DFT results

| compound | space group | system | method | result |
|---|---|---|---|---|
| ReMoSbS2 | Pm | - | MACE-MPA-0 (machine-learned potential) | ΔE_f -0.37 eV atom⁻¹ |
| IrPdGe2 | Pmc21 | (010) surface, 18.6 Å film | PET-OMat-S (machine-learned potential) | surface energy per unit area 1.32 J m-2 |
| Bi3SbSTe5 | P1 | neutral Bi vacancy (site 3 of 3), 30-atom cell | PBE+D3(BJ) | average outward relaxation of the first-neighbor shell around the defect -0.007 Å; displacement d_max of the most displaced host atom 0.308 Å |
| FeCrV2 | P4/mmm | - | SevenNet-l3i5 (machine-learned potential) | lowest ω_opt(Γ) (< 0 if imaginary) -43.74 cm⁻¹ |